crystal & space group & case & method & remark & ΔE$_f$ [eV] \\
\hline
NbRh$_7$ & Fm$\bar{3}$m & neutral C at an interstitial site, 32-atom cell, Nb-rich & r2SCAN & - & 0.88 \\
W$_6$PCl$_{17}$ & Imm2 & neutral vacant Cl site (site 2 of 8), 24-atom cell, from the pure elements & r2SCAN & doubtful: it includes the strain energy of another functional's geometry & 2.91 \\
Pd$_2$Cu$_3$ & C2/m & neutral O at an interstitial site, 30-atom cell, Cu-rich & r2SCAN & - & 0.22 \\
Cd6ZnSe3Te4 & P1 & neutral Cd vacancy (site 3 of 6), 28-atom cell, from the pure elements & PBEsol & - & 2.87 \\
Mg$_6$CuGa$_2$ & P$\bar{6}$2m & neutral Ga-on-Mg antisite defect (12-fold site), 27-atom cell, from the pure elements & r2SCAN & - & -0.08 \\
PbCd$_5$S$_3$Te$_3$ & Cm & neutral S-on-Te antisite defect (next to 4 Cd), 36-atom cell, from the pure elements & rMS-RPBEl & doubtful: it includes the strain energy of another functional's geometry & -0.07 \\
Mg$_6$InGa$_5$ & C2/m & neutral Ga self-interstitial, 24-atom cell, from the pure elements & r2SCAN & - & 0.98 \\
SnSi$_7$C$_2$Ge$_6$ & Imm2 & neutral vacant Si site (next to 2 C and 2 Ge), 32-atom cell, from the pure elements & PBEsol & - & 0.17 \\
TaW$_2$Mo & F$\bar{4}$3m & neutral vacant Ta site, 32-atom cell, from the pure elements & TM & doubtful: it includes the strain energy of another functional's geometry & 4.92 \\
NbRhCo4 & F-43m & neutral Co vacancy, 24-atom cell, from the pure elements & r2SCAN & - & 1.40 \\
HfCoP & Pnma & neutral Hf-on-Co antisite defect, 24-atom cell, from the pure elements & PBEsol & doubtful: it includes the strain energy of another functional's geometry & 2.79 \\
Sc$_4$InGeC$_2$ & P$\bar{6}$m2 & neutral In-on-Sc antisite defect (site 1 of 2), 32-atom cell, from the pure elements & HSE06 & doubtful: it includes the strain energy of another functional's geometry & 2.69 \\
Cd6Se5Te & Pmm2 & neutral Te interstitial, 24-atom cell, from the pure elements & optB88-vdW & - & 1.92 \\
GeSi$_3$C$_3$Sn & P3m1 & neutral vacant Sn site (site 1 of 2), 48-atom cell, from the pure elements & r2SCAN & - & 3.82 \\
Al$_2$BP$_2$As & P3m1 & neutral vacant B site, 54-atom cell, from the pure elements & r2SCAN+D3(BJ)-ATM & - & 2.02 \\
In$_2$Ga$_3$As$_5$ & Cm & neutral Ga self-interstitial, 30-atom cell, from the pure elements & r2SCAN & - & 2.92 \\
ScHfIrRh & F$\bar{4}$3m & neutral vacant Rh site, 32-atom cell, from the pure elements & PBEsol & - & 1.49 \\
Sc$_2$RhZn & Fm$\bar{3}$m & neutral Sc-on-Zn antisite defect, 32-atom cell, from the pure elements & r2SCAN & - & 1.77 \\
Y$_2$Ir$_3$GaSi$_4$ & P$\bar{4}$m2 & neutral vacant Si site (site 3 of 3), 30-atom cell, from the pure elements & HSE06 & doubtful: it includes the strain energy of another functional's geometry & 1.40 \\
Sb$_3$O$_4$Cl & P2/c & neutral vacant Cl site, 32-atom cell, from the pure elements & HSE06 & - & 3.19 \\
Zn$_8$S$_5$SeTe$_2$ & P3m1 & neutral Se-on-S antisite defect (site 2 of 5), 48-atom cell, from the pure elements & LDA & doubtful: it includes the strain energy of another functional's geometry & 0.35 \\
Ba2Pt4Ga3Sn & P-4m2 & neutral Sn-on-Pt antisite (site 2 of 3), 30-atom cell, from the pure elements & r2SCAN+SOC & doubtful: it includes the strain energy of another functional's geometry & 1.07 \\
RbCuCl3 & I4/mmm & neutral Rb vacancy, 40-atom cell, from the pure elements & PET-OMat-S (machine-learned potential) & - & 4.42 \\
Sn$_4$S$_5$Te$_3$ & Pm & neutral vacant Sn site (site 2 of 4), 24-atom cell, from the pure elements & rVV10 & - & 1.70 \\